BaHAt (P4/nmm) | DFT-HSE06 | calculated band gap 3.49 eV
Nb3CN2 (P-62m) | N12 | calculated band gap 0.00 eV
ScAuAg, (110)-oriented film, about 7 Å thick, with palladium in place of the outermost silver | HISS | calculated band gap 0.00 eV
HfZrAuAg (110) surface (P4mm), 12.2 Å thick | SCAN+rVV10 | calculated band gap 0.00 eV
Sr3Cu2O5 (Immm) | GAM | calculated band gap 0.00 eV
YbNiGa (Pnma) | DFT-r2SCAN | calculated band gap 0.00 eV
ordered Hg0.4Mg0.6S0.2Te0.1Se0.7 (Pm) | DFT-HSE06 | calculated band gap 0.61 eV
CaTlTeI (R3m), 2D sheet, 1L | HISS | calculated band gap 3.21 eV